Calculated properties

DD-PBE0 on HSE06 geometries run on wurtzite ZnO (space group P63mc), Ga on Zn's site next to a vacancy of Zn, charge +1, spin 1, about Cs symmetry finished: net unpaired spin on all gallium atoms combined = 0.00 electrons, net unpaired spin on all oxygen atoms combined = 1.96 electrons, net unpaired spin on all zinc atoms combined = 0.04 electrons
rev-vdW-DF2 run on SiH3(ads) on Cl-precovered Mo(110) with an Cl areal density of 8.9 × 10^14 cm⁻², 1.12 nm² of surface per periodic cell (remark: the layer rearranges into a higher form than its reference, and a lower one may exist) finished: d_min(Si–Mo), adsorbate Si to surface Mo = 2.57 Å, d_min(H–Mo), adsorbate H to surface Mo = 1.91 Å, longest Si-H bond length in the adsorbate = 1.61 Å
RPBE//rev-vdW-DF2 run on the reaction Al(CH3CH(CH2)CH3)2(Me-amd)* → Al(CH3CH(CH2)CH3)2* + Me-amd* on Al/Sc-terminated Al3Sc(111), Me-amd: N,N'-dimethylacetamidinate (remark: this method puts whole depositions too far uphill) finished: energy change of the surface reaction, each species adsorbed on its own = -0.19 eV
B3LYP-D4/C-PCM with no outer waters run on [SeO3]²⁻(aq), singlet trigonal-pyramidal species finished: max. harmonic vib. freq. = 755 cm^-1
vdW-DF2 run on HCHO on the bare cobalt (0001) surface, intact molecule, surface coverage 1.19 nm^-2 (remark: the same calculation in r2SCAN+rVV10 missed its lab check) finished: E_slab+ads − E_slab − E_ads,free = -0.54 eV
CCSD(T)//ωB97X-D3(BJ) run on dissociative attachment process e + GeF2Cl → F⁻ + GeFCl in the gas phase (remark: not checked against measurements) finished: Eth (thermochemical, 0 K) = -0.30 eV
transition-state theory on r²SCAN+rVV10 run on amorphous Ta2O5 with 4.7 OH per 100 Å² of surface, MoO2Cl2 adsorbed on a full inhibitor layer of (dimethylamino)trimethylsilane (bound by SiMe3(NMe2) + H* → SiC3H9* + C2H7N; 3.9 per nm²), less one molecule per cell,, cell footprint 1.27 nm² (remark: not checked against measurements; one patch of a glass that a learned potential made; the slab has a lower form; with estimated vibrations) finished: Arrhenius parameter Ea of molecular desorption at 400 °C = 0.80 eV, log10 of the prefactor of molecular desorption in s⁻¹ at 400 °C = 17.5, common logarithm of k_des in s⁻¹ for the molecularly adsorbed species leaving intact at 250 °C = 9.8, common logarithm of k_des in s⁻¹ for the molecularly adsorbed species leaving intact at 400 °C = 11.5, common logarithm of k_des in s⁻¹ for the molecularly adsorbed species leaving intact at 550 °C = 12.6
GGA-PBEsol run on P42/nmc-phase HfO2 with 12.5% Y and 6.25% Ge cation substitution, compensated by vacancies on 3.12% of the O sites, σ = 0, single SQS configuration, Hf26Y4Ge2O62 (remark: not checked against measurements; the tetragonal cell is distorted, and is tetragonal only on average) finished: shortest pseudocubic lattice parameter = 5.076 Å, pseudocubic lattice parameter bpc, with apc ≤ bpc ≤ cpc = 5.105 Å, pseudocubic long-axis length = 5.119 Å
r²SCAN + Landauer transport run on Co substituting for Al at the (211) twin boundary in θ-CuAl2, 1.36 solute atoms per nm² (remark: this method missed its lab check on pure metals' clean boundaries; may include another fault beside the boundary; what a magnetic solute adds depends strongly on the functional; the functionals differ on the solute's moment; may not be converged) finished: ΔγGB (specific resistance change from the clean GB) = 0.159 fΩ m², specific resistance = 1.07 fΩ m², average electron reflection coefficient = 50.5 %, specific Landauer conductance (per unit area) = 0.4709 ×10¹⁵ S/m²
r2SCAN meta-GGA run on amorphous In-Ga-Zn oxide (In:Ga:Zn = 2:1:1), Ga atom (with a share of the trapped electrons; neighbours O at 1.84, 1.96 and 2.04 Å; nearest metal In at 2.66 Å; 1.62 Å from the defect) at an O vacancy holding one H (charge -1; as H on metal; the missing O was bonded to 3 In and 1 Zn; nearest metals Ga at 1.6 Å, In at 1.7 Å, In at 2.4 Å, Zn at 3.0 Å and In at 3.6 Å) (remark: not checked against measurements; a learned potential made the glass; metals trap two of the electrons, and in HSE06 such forms are almost never as stable as charge +1; without the cell's charged background, about 0.2 eV higher per unit of positive charge; with the core hole its sign may differ) finished: ΔEB(Ga 1s, initial state) with respect to the pristine-film Ga average = 0.26 eV, initial-state contribution to the Ga 1s binding energy shift, referenced to the same atom with no defect present = 0.21 eV
HSE06 on r²SCAN geometries run on amorphous In-Ga-Zn oxide (In:Ga:Zn = 2:1:3), In atom (neighbours O at 2.10, 2.12, 2.16, 2.26 and 2.31 Å; nearest metal Ga at 3.10 Å; 2.56 Å from the defect) at interstitial H (charge +1; as a hydroxyl; nearest metals Ga at 2.4 Å, In at 2.6 Å, In at 2.7 Å, In at 2.8 Å and In at 3.1 Å) (remark: such values missed their lab check, which had only other elements; a learned potential made the glass) finished: ¹¹⁵In NQCC (C_Q) = 307 MHz, asymmetry ηQ of the quadrupole coupling tensor = 0.72
r²SCAN+rVV10 run on α-cristobalite SiO2(101) with 4.9 single silanols per nm², band of the O-H stretch of hydrogen-bonded OH bonded to In and Si (one mode per cell) at the reacting site after the step O-H* + InMe3 → O-InMe2* + CH4, 1.6 nm² cell (remark: such values missed their lab check in r2SCAN+rVV10; the product may have lower forms; rough for a hydrogen-bonded group) finished: fundamental frequency in the Morse oscillator model = 3375 cm^-1
r²SCAN+rVV10 run on freestanding (001)-oriented monoclinic ZrO2 (P21/c) thin film with a thickness of 6 cation layers, NH substituted for O on both faces, 2 per face per 27 Å² cell (remark: not checked against measurements) finished: mean bond length of surface oxygen with 3 cation neighbours = 2.09 Å, average Bader charge of surface O_3c = -1.31 e
RPBE//rev-vdW-DF2 run on the reaction COH* → CO* + H* on Al-terminated Al3Ti(110) (remark: not checked against measurements) finished: energy change of the surface reaction, each species adsorbed on its own = -0.80 eV
HSE06 on r²SCAN geometries run on Si3Ge (P-4m2) with P on 4.17% of the Si sites (1.5×10²¹ cm⁻³), ordered alloy, periodic array of neutral dopants, site beside 4 Si, at the undoped r2SCAN lattice, site symmetry -42m, no spin-orbit coupling (remark: not checked against measurements; another form is close in energy, and other methods may prefer it) finished: EF relative to the CB edge (undoped host, rigid bands, equal number of added electrons) = 0.540 eV, density of states at the Fermi energy for a rigid-band model of the pristine host with equal electron density = 6.8e+21 per eV per cm³
scalar-relativistic CCSD(T) run on neutral Al atom interacting with a neutral Au atom in vacuum, state: lowest found, energy reference: free atoms (remark: not checked against measurements) finished: pair potential V(r) at r = 0.6 Å = 836.0 eV, pair potential V(r) at r = 0.7 Å = 496.8 eV, pair potential V(r) at r = 0.8 Å = 308.9 eV, pair potential V(r) at r = 0.9 Å = 196.4 eV, pair potential V(r) at r = 1 Å = 124.7 eV, pair potential V(r) at r = 1.1 Å = 78.68 eV
ωB97M-V//ωB97X-D3(BJ) run on gaseous COF2, name: carbonyl fluoride (remark: not checked against measurements) finished: electron affinity E(optimized neutral) − E(optimized anion) = 0.01 eV, vertical electron detachment energy of the anion = 2.00 eV
HSE06-D3//r²SCAN+rVV10 run on AlMe2Cl adsorbed on aminated monoclinic HfO2(001), with 3.8 bridging NH2 and 3.8 bridging OH per nm², intact molecule, surface coverage 0.95 nm^-2 (remark: not checked against measurements; the surface is metastable, as it has a lower form) finished: energy of adsorption from one-half of an isolated [(CH3)2AlCl]2 molecule = -1.54 eV
r2SCAN meta-GGA run on dimolybdenum nitride (space group #141), diffusion of interstitial Ti finished: Bader charge on Ti at the saddle point = 1.30 e, μ(Ti) at the transition state = 0.0 Bohr magnetons, defect relaxation volume in the saddle-point configuration = 19.9 Å3, shortest Ti-N interatomic distance at the saddle point = 1.96 Å, shortest Ti-Mo interatomic distance at the saddle point = 2.25 Å
DFT-LDA run on layered hexagonal polymorph of AlN (kept unbuckled) with beryllium on 12.5% of the metal sites and 4.17% of the nitrogen sites vacant for charge balance, σ = 0, single SQS configuration, Al42Be6N46 (remark: not checked against measurements) finished: cell length a = 3.259 Å, c lattice parameter = 4.073 Å
harmonic transition-state theory on RPBE//rev-vdW-DF2 run on Cl transfer from adsorbed SiBrCl to the Si/Ti-terminated C54-TiSi2(131) surface (unit cell with a < b < c) to give SiBr* and Cl* finished: base-10 logarithm of the forward reaction rate constant in s⁻¹ at 200 °C = 11.4, base-10 logarithm of the forward reaction rate constant in s⁻¹ at 300 °C = 11.9, base-10 logarithm of the forward reaction rate constant in s⁻¹ at 400 °C = 12.2
ωB97X-D3(BJ) run on gaseous CrF⁺, quintet, cation of: chromium monofluoride finished: internuclear separation R(Cr–F) = 1.715 Å
r2SCAN meta-GGA run on amorphous In-Ga-Zn oxide (In:Ga:Zn = 1:2:1), Ga atom (bonded to 4 O; to 5 O without the defect; 2.49 Å from the defect) at an O vacancy (charge 0; the missing O was bonded to 1 In, 2 Ga and 1 Zn; nearest metals In at 1.4 Å, Ga at 1.8 Å, Zn at 2.5 Å, Ga at 2.5 Å and Ga at 3.5 Å) (remark: such values missed their lab check; a learned potential made the glass) finished: ⁷¹Ga quadrupole coupling constant (C_Q) = -11.6 MHz, asymmetry ηQ of the quadrupole coupling tensor = 0.73
r²SCAN+rVV10//rev-vdW-DF2 run on PF3(ads) on O-precovered Rh(111) with an O areal density of 6.0 × 10^14 cm⁻², 1.01 nm² of surface per periodic cell (remark: the same calculation in rev-vdW-DF2 missed its lab check on clean surfaces; the slab's lower magnetic state isn't used) finished: chemisorption or physisorption energy (negative if bound) = -2.24 eV, adsorption energy penalty vs. the clean surface (positive = weaker binding) = 0.04 eV